At the B2GP-PLYP-D3(BJ)//ωB97X-D3(BJ) level, the gas-phase dissociative electron attachment e⁻ + SbFBr → SbF⁻ + Br (remark: not checked against measurements) shows a thermochemical threshold energy at 0 K of 1.55 eV. According to PBE0-D3(BJ)//ωB97X-D3(BJ), the gas-phase dissociative electron attachment e⁻ + MoOCl(OiPr) → MoO(OiPr) + Cl⁻ (remark: not checked against measurements) has a thermochemical threshold energy at 0 K of 0.80 eV.